DFT results

crystal	space group	method	volume [Å³ per atom]
Hf4RuZn3	P4/mmm, tetragonal	PET-OMAD-S (machine-learned potential)	17.2
Hf6In2N	P-3m1, trigonal	PET-OMAD-S (machine-learned potential)	19.0
Hf2Nb2CN2	Imm2, orthorhombic	PET-MAD-S 1.6 (machine-learned potential)	12.8
K2AgAuZrTe4	C222, orthorhombic	r²SCAN	33.6
CoNi2Cu2	P-3m1, trigonal	EAM (force field)	11.4
Be3HgSe4	P-43m, cubic	SCAN	19.8
Co4ZnGa3	R-3m, rhombohedral	PET-OMat-S (machine-learned potential)	11.9
SnSe3	P21/m	PET-MAD-S 1.6 (machine-learned potential)	28.2